Computed values

* bare GaAs(001)-c(4×4) (β structure), reaction H2S(g) → SH* + H* (dissociative adsorption) at the two atoms of one dimer (bare As and bare As), central dimer of the block, 1.28 nm² surface cell: r²SCAN+rVV10 (remark: this method missed its lab check on barriers) activation barrier (from the adsorbed state) 1.36 eV, transition-state energy (relative to the separated reactants) 1.14 eV, reverse barrier 0.30 eV, overall barrier (largest rise from any state to a later one) 1.36 eV
* amorphous Ta2O5 with 4.7 OH per nm², reaction O-Hf(NEtMe)3* + H2O → O-Hf(NEtMe)2(OH)* + HNEtMe (co-reactant's ligand exchange; following O-H* + Hf(NEtMe)4 → O-Hf(NEtMe)3* + HNEtMe; the grafted Hf is bonded to one O and one OH of the surface), 1.27 nm² cell: RPBE//r²SCAN+rVV10 (remark: r2SCAN+rVV10 missed its lab check on barriers; a barrierless path may exist; a higher saddle may lie on the way; one patch of a glass that a learned potential made) activation barrier (from the adsorbed state) 0.55 eV, transition-state energy (relative to the separated reactants) 0.12 eV, reverse barrier (from the adsorbed products) 1.05 eV, overall barrier (largest rise from any state to a later one, desorption included) 0.55 eV